- Fe2PtPd (Pmmm, orthorhombic): PET-OMat-S (machine-learned potential) cell volume per atom 13.9 Å³ per atom
- Cd2AsPSe6, V_Cd^0 (site 2 of 2) in a sheet, pure-element reservoirs, 30-atom supercell: GGA-PBEsol (remark: doubtful) formation energy E_f 2.72 eV
- α-Ga2O3 (R-3c), (0001) surface, 4.5 Å film: GGA-PBE computed minimum direct energy gap 2.288 eV [experiment: bulk Ga2O3 (corundum, R-3c): smallest direct gap = 5.32 eV]
- graphite (carbon) (P63/mmc, hexagonal), two-dimensional structure, 3-layer slab: rev-vdW-DF2 (remark: doubtful: differences from other cells or methods may come from unequal k-meshes, smearings or other settings) energy of cleavage 0.44 J m-2
- Ti2NbCo4Al5 (Pm, monoclinic): SevenNet-0 (machine-learned potential) formation energy from the elements -0.43 eV atom⁻¹
- Ba2NbSnO6 (P4/mmm), neutral Ba vacancy, 30-atom cell, from the pure elements: MACE-MPA-0 (machine-learned potential) formation energy E_f 3.00 eV
- Al2CO (P-6m2), (11-20) surface, 6.9 Å film: r²SCAN+rVV10 (remark: doubtful: it includes the strain energy of another functional's geometry) specific surface energy 1.54 J m-2
- CuPt-ordered In0.5Ga0.5P (R3m, rhombohedral): r²SCAN cell volume per atom 23.0 Å³ per atom
- Mg5AlIn (C2/m): PET-MAD-S 1.6 (machine-learned potential) cell volume per atom 22.0 Å³ per atom
- InGaTe2 (R-3m), Cd substituting for In, 1 in 13: GGA-PBEsol N(E) within ~0.4 eV of E_F 0.387 states/eV per atom
- Mo4S3Se2Te3 (Cm): PBE+D3(BJ) average nearest-neighbor distance around Mo (CN = 6) 2.553 Å
- PtTe (R-3m), (10-11) surface, 6.8 Å film: GGA-PBEsol N(E) within ~0.2 eV of E_F 0.448 states/eV per atom
- MgPb(100) (Pmma, orthorhombic), film thickness 16.0 Å: GGA-PBEsol vacuum work function 3.83 eV
- β-silicon nitride(0001), film thickness 7.3 Å: PBEsol+D3 electron affinity (EA) 4.02 eV [experiment: Si3N4 (amorphous): electron affinity = 2.1 eV]
- PdNi2 (P-3m1), neutral Ni vacancy, 27-atom cell: GGA-PBE average outward movement of the atoms coordinating the defect site -0.017 Å, max. displacement of host atoms 0.056 Å
- GeBiSbTe4, neutral Sb vacancy in a sheet, 28-atom cell: GGA-PBEsol (remark: doubtful) vacuum work function 5.15 eV
- Hf4CN3 (Pm-3m, cubic), Ge_C, on 1 of 4 sublattice sites: r²SCAN (remark: doubtful) substitution energy E_sub 4.93 eV
- MgAg(10-10) (R-3m, rhombohedral), film thickness 4.3 Å: GGA-PBEsol N(E) within ~0.2 eV of E_F 0.466 states/eV per atom
- Si2N2O (disilicon dinitride oxide) (Cmc21, orthorhombic), (110) surface plane, film thickness 9.4 Å: RPBE (remark: doubtful: it includes the strain energy of another functional's geometry) specific surface energy 1.78 J m-2
- Pd3PtTe4 (P-3m1): GGA-PBEsol (remark: without LO-TO splitting) highest Γ-point phonon frequency 179 cm⁻¹
- NbAs2 (niobium diarsenide) (I4/mmm, tetragonal), (110) surface plane, film thickness 12.0 Å: GGA-PBE (remark: doubtful: it includes the strain energy of another functional's geometry) specific surface energy 0.69 J m-2
- MoSSe, two-dimensional structure: GGA-PBEsol (remark: doubtful) electron affinity (EA) 4.37 eV
- RuPdZnPb (P4mm), (110) surface, 6.8 Å film: GGA-PBEsol mean distance to the closest neighbouring atom 2.618 Å, vertical distance between the film's topmost and bottommost nuclei 5.256 Å, minimum interatomic distance 2.545 Å
- In3NAs2(100) (I-4m2, tetragonal), film thickness 6.1 Å: r²SCAN mean distance to the closest neighbouring atom 2.392 Å, vertical distance between the film's topmost and bottommost nuclei 4.912 Å, minimum interatomic distance 2.160 Å